Computed values

AuCuSn₂ (P3m1), lithium substituting for gold (site 2 of 3), with 16.7% lithium | PBE | DOS near EF (about ±0.4 eV) 0.350 states/eV per atom
HfN₃Ti₂ (P-3m1) | WC (remark: doubtful: the k-mesh, or the interpolation on it, may be too coarse) | DOS near EF (about ±0.4 eV) 0.378 states/eV per atom
PtNi3Si4 (R3), Al substituting for Si (next to 6 Ni, 1 Pt and 6 Si), 25% Al | PBE | DOS near EF (about ±0.4 eV) 0.311 states/eV per atom
trimolybdenum silicide (Fm-3m), indium substituting for silicon, 1 out of 8 | PBE | DOS near EF (about ±0.4 eV) 0.780 states/eV per atom
Hf2TiN3 (I4/mmm), neutral Hf vacancy, 30-atom cell | PBE | DOS near EF (about ±0.4 eV) 0.282 states/eV per atom
TaNbC2 (P3m1), V substituting for Ta, 1 in 9 | PBEsol | DOS near EF (about ±0.4 eV) 0.746 states/eV per atom
Al₇Ni₆Ru (P4/mmm), iron substituting for nickel (site 1 of 3), with 16.7% iron | PBEsol | DOS near EF (about ±0.4 eV) 0.515 states/eV per atom
α-tantalum hemicarbide (P-3m1), neutral native tantalum interstitial, 27 atoms per supercell | PBEsol | DOS near EF (about ±0.4 eV) 0.330 states/eV per atom
AsGePSn (Cm) | PBEsol | DOS near EF (about ±0.4 eV) 0.282 states/eV per atom
TiNb2MoSi8 (C222), Bi substituting for Si (next to 1 Mo, 2 Nb, 9 Si and 2 Ti), 12.5% Bi | r2SCAN | DOS near EF (about ±0.4 eV) 0.347 states/eV per atom
Si2GeSn (P3m1), Bi substituting for Sn (next to 3 Ge and 1 Si), 25% Bi | MS2 (remark: doubtful) | DOS near EF (about ±0.4 eV) 0.221 states/eV per atom
CSi₃ (P3m1), phosphorus substituting for carbon, with 25% phosphorus | PBEsol | DOS near EF (about ±0.4 eV) 0.182 states/eV per atom
MoS₂Te₂Ti (P3m1), indium substituting for titanium, 1 out of 4 | r2SCAN | DOS near EF (about ±0.4 eV) 0.315 states/eV per atom
beta-nickel diarsenide, aluminum substituting for nickel, with 12.5% aluminum | PBE | DOS near EF (about ±0.4 eV) 0.359 states/eV per atom
hcp Pt (P63/mmc), (10-10) surface, 4.8 Å film | PBE | DOS near EF (about ±0.4 eV) 1.620 states/eV per atom
AuCu₃ (P-6m2) | PBE | DOS near EF (about ±0.4 eV) 0.316 states/eV per atom | Voigt–Reuss–Hill shear modulus 37.63 GPa | polycrystalline Young's modulus (Hill) 103.5 GPa | elastic stiffness c11 195.9 GPa | elastic stiffness c12 131.6 GPa | elastic stiffness c13 95.84 GPa; vs measured: AuCu3 (fcc, Fm-3m): Young's modulus = 114.74 GPa (polycrystal)